rhombohedral Ag2TcI6 (space group R-3, No. 148), free-standing 2D crystal, number of layers: 1 by rev-vdW-DF2 → electronic density of states near the Fermi level (within about 0.2 eV) 1.345 states/eV per atom
orthorhombic Au3Sb2 (space group Ibam, No. 72), (010) slab, 22.7 Å thick layer by DFT (PBEsol) → electronic density of states near the Fermi level (within about 0.2 eV) 0.437 states/eV per atom
trigonal Co2AuCuSn4 (space group P-3m1, No. 164), (10-10) slab, 3.5 Å thick layer by r2SCAN meta-GGA → electronic density of states near the Fermi level (within about 0.2 eV) 0.511 states/eV per atom, spin polarization near EF 5.77 %, max. atomic spin moment ms 1.935 μB
rhombohedral BaLa2Co (space group R3m, No. 160), (11-20) slab, 4.1 Å thick layer by HSE06 hybrid DFT → electronic density of states near the Fermi level (within about 0.2 eV) 0.715 states/eV per atom
tetragonal ZrNi5Al4 (space group P4/mmm, No. 123), (110) slab, 4.1 Å thick layer by DFT-LDA (remark: doubtful) → electronic density of states near the Fermi level (within about 0.2 eV) 0.663 states/eV per atom
Hf3Ru2Pd (space group P4/mmm), (101) surface, 12.1 Å film by r²SCAN+SOC → electronic density of states near the Fermi level (within about 0.2 eV) 0.620 states/eV per atom
trigonal MgYNi2Si2 (space group P-3m1, No. 164), (11-20) slab, 6.0 Å thick layer by HSE06 hybrid DFT → electronic density of states near the Fermi level (within about 0.2 eV) 0.421 states/eV per atom
tetragonal ScFe4As2 (space group P42/mnm, No. 136), (100) slab, 10.4 Å thick layer by HISS → electronic density of states near the Fermi level (within about 0.2 eV) 0.224 states/eV per atom, spin polarization near EF -15.53 %, max. atomic spin moment ms 3.048 μB